* Ac₂CoSnO₆ (space group C2/m, no. 12): r2SCAN+U E_form -2.8 eV atom⁻¹
* CrPS₄ (space group P1̄, no. 2): r2SCAN+rVV10 P–S nearest-neighbor distance 2.00 Å, Cr–S nearest-neighbor distance 2.42 Å
* BaSr₇Ca₄ (space group Cm, no. 8): r2SCAN number of 5p electrons per barium atom in filled states 6.0, Ba 5p-band center vs. EF (occupied states) -14.62 eV
* AuMo₆Se₆ (space group C2/m, no. 12): r2SCAN+rVV10 Au 5d contribution to N(EF) in states per eV per Au atom 0.22, Mo 4d contribution to N(EF) in states per eV per Mo atom 0.49, Se 4p contribution to N(EF) in states per eV per Se atom 0.27
* ZnInGaTe2Se2 (space group P1): r2SCAN+rVV10 single-crystal elastic constant C44 31.0 GPa, single-crystal elastic constant C55 30.7 GPa, single-crystal elastic constant C66 25.9 GPa, single-crystal elastic constant C14 -0.3 GPa, single-crystal elastic constant C15 0.0 GPa, single-crystal elastic constant C16 0.6 GPa
* Sr₄GeBi (space group C2/c, no. 15): r2SCAN average volume per atom 39 Å^3/atom
* Sr₂MgPt₂In₃ (space group Cm, no. 8): r2SCAN imaginary part of the interband dielectric function at 3 eV 13, imaginary part of the interband dielectric function at 5 eV 3.7
* KRhF₆ (space group R3̄, no. 148): r2SCAN total magnetic moment per atom 0.0 μB per atom
* Ti₂CAs (space group R3m, no. 160): r2SCAN number of 4p electrons per arsenic atom in filled states 3.7, As 4p-band center vs. EF (occupied states) -3.49 eV
* Pd₂PtAg₅ (space group Pbam, no. 55): r2SCAN Re εr at 633 nm wavelength -7.0, imaginary part of the dielectric function at 633 nm 14
* Cu₂Au₇Ga₂ (space group C2/m, no. 12): r2SCAN Re εr at 633 nm wavelength -16, imaginary part of the dielectric function at 633 nm 11
* Sc₄RhAg₂In (space group R3̄m, no. 166): r2SCAN reflectance (λ = 450 nm) 41 %, reflectance (λ = 550 nm) 42 %, reflectance (λ = 633 nm) 46 %, reflectance (λ = 650 nm) 46 %
* Sr₂CuAu₂ (space group C2/m, no. 12): r2SCAN ρλ along the worst axis 31.7 ×10⁻¹⁶ Ω m²
* NaRuH₂Cl₈ (space group C2/m, no. 12): HSE06 calculated bandgap 1.7 eV
* TaNi₂Ru (space group P4/mmm, no. 123): r2SCAN Ta 5d contribution to N(EF) in states per eV per Ta atom 0.19, Ni 3d contribution to N(EF) in states per eV per Ni atom 0.79, Ru 4d contribution to N(EF) in states per eV per Ru atom 0.64
* SrCo2Al9 (space group I41/amd): r2SCAN Co–Al nearest-neighbor distance 2.52 Å, nearest-neighbour Al–Al distance 2.61 Å, Sr–Al nearest-neighbor distance 3.31 Å